Calculated properties

r2SCAN predicts that Cr2Co3Ir3 (Pm) has a mean Cr Bader volume of 9.3 Å^3, a mean Co Bader volume of 10.7 Å^3 and a mean Ir Bader volume of 17.0 Å^3.

r2SCAN predicts that Y2RuPdAl4 (Amm2) has a mean Y Bader volume of 16.0 Å^3, a mean Ru Bader volume of 34.3 Å^3, a mean Pd Bader volume of 31.2 Å^3 and a mean Al Bader volume of 13.6 Å^3.

r2SCAN+rVV10 predicts that C12H11N5O (P21) has a mean C Bader volume of 9.4 Å^3, a mean H Bader volume of 5.8 Å^3, a mean O Bader volume of 12.9 Å^3 and a mean N Bader volume of 16.4 Å^3.

r2SCAN+U predicts that CuCo(PO4)2 (P21/m) has a mean Cu Bader volume of 10.2 Å^3, a mean Co Bader volume of 8.2 Å^3, a mean P Bader volume of 2.8 Å^3 and a mean O Bader volume of 14.7 Å^3.

r2SCAN predicts that Sc4Rh5Zn (P4/mmm) has a mean Sc Bader volume of 9.9 Å^3, a mean Rh Bader volume of 21.4 Å^3 and a mean Zn Bader volume of 11.8 Å^3.

r2SCAN+rVV10 predicts that C4H4CuIN2S (P-1) has a mean Cu Bader volume of 13.9 Å^3, a mean C Bader volume of 9.2 Å^3, a mean N Bader volume of 12.9 Å^3, a mean H Bader volume of 5.2 Å^3, a mean S Bader volume of 27.5 Å^3 and a mean I Bader volume of 45.8 Å^3.

r2SCAN+U predicts that β-KCeF4 has a mean K Bader volume of 18.5 Å^3, a mean Ce Bader volume of 16.6 Å^3 and a mean F Bader volume of 14.4 Å^3.

r2SCAN+U gives Ag4Cu2F9 (C2/c) a mean Ag Bader volume of 18.0 Å^3, a mean Cu Bader volume of 9.3 Å^3 and a mean F Bader volume of 13.4 Å^3.

r2SCAN gives Y3Rh4Zn (R-3m) a mean Y Bader volume of 13.8 Å^3, a mean Rh Bader volume of 22.4 Å^3 and a mean Zn Bader volume of 14.4 Å^3.

r2SCAN gives La4Y5Sc2 (C2/m) a mean La Bader volume of 35.8 Å^3, a mean Y Bader volume of 30.9 Å^3 and a mean Sc Bader volume of 35.7 Å^3.

r2SCAN gives Y3Ir5B2 (P4/mbm) a mean Y Bader volume of 13.2 Å^3, a mean Ir Bader volume of 20.8 Å^3 and a mean B Bader volume of 7.1 Å^3.

r2SCAN+rVV10 predicts that Ag3Te2 (P-421m) has a mean Ag Bader volume of 20.4 Å^3 and a mean Te Bader volume of 33.0 Å^3.

r2SCAN predicts that Ba8SrGa2 (C2/m) has a mean Ba Bader volume of 46.6 Å^3, a mean Sr Bader volume of 77.5 Å^3 and a mean Ga Bader volume of 56.9 Å^3.

r2SCAN gives La4O3Br4 (Pmm2) a mean La Bader volume of 22.0 Å^3, a mean O Bader volume of 13.2 Å^3 and a mean Br Bader volume of 32.1 Å^3.

r2SCAN gives Rh2Ir3 (I4/mmm) a mean Rh Bader volume of 13.1 Å^3 and a mean Ir Bader volume of 14.6 Å^3.

r2SCAN predicts that Cu2Ge2AsP3 (C2) has a mean Cu Bader volume of 14.3 Å^3, a mean Ge Bader volume of 17.3 Å^3, a mean As Bader volume of 23.9 Å^3 and a mean P Bader volume of 22.1 Å^3.